Within SCAN+rVV10, Cd1 Cl6 K1 Sb1 [P312, #149] (remark: doubtful: it includes the strain energy of another functional's geometry) is found to have an enthalpy of formation of -1.41 eV per atom.
Br4 Fr5 H1 [I4/m, #87] was studied in optPBE-vdW, where its enthalpy of formation equals -1.61 eV per atom.
Ba2 Pb1 S3 [P-3m1, #164] was studied in hybrid DFT (HSE06) (remark: doubtful: it includes the strain energy of another functional's geometry), where its enthalpy of formation equals -1.72 eV per atom.
YZrSnC [P63mc] was studied in DFT-PBEsol, where its enthalpy of formation equals -0.77 eV per atom.
Within DFT (LDA), YHf2B6 [P6/mmm] is found to have an enthalpy of formation of -0.93 eV per atom.
La2Rh2Sb [Immm] was studied in OFR2, where its enthalpy of formation equals -0.93 eV per atom.
Within DFT (r2SCAN), Sb1 Ta1 Ti1 [P4/nmm, #129] is found to have an enthalpy of formation of -0.12 eV per atom.
Ba2La2InGa3Al4 [I4mm] was studied in DFT-PBEsol, where its enthalpy of formation equals -0.40 eV per atom.
Within DFT (r2SCAN), P1 Sc2 Se1 [R3m, #160] is found to have an enthalpy of formation of -1.80 eV per atom.
Within SevenNet-0 (machine-learned potential), Sn2CSi5 [P-42m] is found to have an enthalpy of formation of 0.27 eV per atom.
As1 Ga1 In3 Sb3 [Pm, #6] was studied in DFT-PBEsol, where its enthalpy of formation equals -0.09 eV per atom.
Within r²SCAN+SOC, Ba1 Ga2 Pt2 Sr1 [P-3m1, #164] is found to have an enthalpy of formation of -0.84 eV per atom.
Within BEEF-vdW, F7 In1 Lu1 Sc1 [Amm2, #38] (remark: doubtful: it includes the strain energy of another functional's geometry) is found to have an enthalpy of formation of -3.64 eV per atom.
Within DFT-PBEsol, Au1 Cu3 Pd2 [P4/mmm, #123] is found to have an enthalpy of formation of -0.11 eV per atom.
In the lab, MgMoO4 (C2/m) shows a formation enthalpy of -329.9 kcal/mol (298 K). Within DFT (r2SCAN), magnesium molybdate [Cmcm, #63] is found to have an enthalpy of formation of -2.48 eV per atom.
Within r²SCAN+D3(BJ), As4 Ge2 K3 Rb1 [Cm, #8] (remark: doubtful: it includes the strain energy of another functional's geometry) is found to have an enthalpy of formation of -0.52 eV per atom.